Computed values

| formula | space group | case | theory | remark | CBM effective mass [m0] |
|---|---|---|---|---|---|
| NaLuTi$_{2}$O$_{6}$ | Amm2 | at 7.5 GPa | AM05 | doubtful: the k-points may have missed a band edge, or a crossing of bands | 1.37 |
| PbLaScO4 | I4mm | +3% uniaxial strain along [001], other dimensions held | DFT-PBE | - | 0.44 |
| HfZr$_{2}$O$_{6}$ | C2 | +1.2% uniaxial strain along [100] | DFT-PBEsol | - | 0.64 |
| LiF | - | +1.6% uniaxial strain along [001] | WC | - | 0.88 |